r2SCAN+rVV10 gives HfTiS$_{2}$Se$_{2}$ (P$\bar{3}$m1, trigonal) a volume of 22.2 A^3/atom.

r2SCAN-L gives KTiO$_{3}$ (C2/m, monoclinic) a volume of 12.4 A^3/atom.

MS-B86bl predicts that Cu4Ag4Ge (I4/mmm) has a volume of 14.6 A^3/atom.

GGA-PBEsol gives Ga$_{2}$Al$_{2}$As$_{3}$Sb (Cmm2, orthorhombic) (uniaxially strained by +3% along [010]) a volume of 24.6 A^3/atom.